Computed values

- gas-phase dissociative electron attachment e⁻ + WO2(OH)(OtBu) → WO2(OtBu) + OH⁻: PBE0-D3(BJ)//ωB97X-D3(BJ) (remark: not checked against measurements) minimum energy thermochemically required for the reaction at 0 K 3.44 eV
- gas-phase ion-pair formation e⁻ + AlMeBr2 → AlBr2⁻ + CH3⁺ + e⁻: CCSD(T)//ωB97X-D3(BJ) (remark: not checked against measurements) minimum energy thermochemically required for the reaction at 0 K 10.82 eV
- gas-phase dissociative ionization e⁻ + MoCl4(NEt2) → MoCl3(NEt2) + Cl⁺ + 2 e⁻: ωB97M-V//ωB97X-D3(BJ) (remark: not checked against measurements) minimum energy thermochemically required for the reaction at 0 K 15.22 eV
- process LuCl2(g) + e⁻ → LuCl(g) + Cl⁺(g) + 2e⁻: PBE0-D3(BJ)//ωB97X-D3(BJ) (remark: not checked against measurements) minimum energy thermochemically required for the reaction at 0 K 17.52 eV
- the gas-phase dissociative electron attachment e⁻ + RhOCl → RhO + Cl⁻: B2GP-PLYP-D3(BJ)//ωB97X-D3(BJ) (remark: not checked against measurements) minimum energy thermochemically required for the reaction at 0 K -0.25 eV
- process BH3(AsH3)(g) + e⁻ → BH2(AsH3)(g) + H⁺(g) + 2e⁻: ωB97M-V//ωB97X-D3(BJ) (remark: not checked against measurements) minimum energy thermochemically required for the reaction at 0 K 17.55 eV
- dipolar dissociation (DD) channel e⁻ + ReOBr → O⁻ + [ReBr]⁺ + e⁻ (gas phase): B2GP-PLYP-D3(BJ)//ωB97X-D3(BJ) (remark: not checked against measurements; includes a large, rough spin-orbit shift) minimum energy thermochemically required for the reaction at 0 K 13.23 eV
- the gas-phase dissociative ionization e⁻ + Rh(acac)3 → Rh(acac)2 + acac⁺ (rearranged) + 2 e⁻, acac: acetylacetonato: ωB97M-V//ωB97X-D3(BJ) (remark: not checked against measurements) minimum energy thermochemically required for the reaction at 0 K 11.13 eV
- OH⁻ + NO fragmentation channel in DEA to gaseous HONO, parent molecule: nitrous acid: PBE0-D3(BJ)//ωB97X-D3(BJ) (remark: not checked against measurements) minimum energy thermochemically required for the reaction at 0 K 0.51 eV
- dipolar dissociation (DD) channel e⁻ + OsH4 → H⁻ + [OsH3]⁺ + e⁻ (gas phase): ωB97M-V//ωB97X-D3(BJ) (remark: not checked against measurements) minimum energy thermochemically required for the reaction at 0 K 10.61 eV
- gas-phase dissociative electron attachment e⁻ + GaCl3(NCMe) → GaCl2(NCMe)⁻ (as loosely held pieces) + Cl, NCMe: acetonitrile: PBE0-D3(BJ)//ωB97X-D3(BJ) (remark: not checked against measurements) minimum energy thermochemically required for the reaction at 0 K 1.43 eV
- reaction PH(SiH3)(g) + e⁻ → P(SiH3)⁺(g, rearranged) + H⁻(g) + e⁻: PBE0-D3(BJ)//ωB97X-D3(BJ) (remark: not checked against measurements) minimum energy thermochemically required for the reaction at 0 K 10.63 eV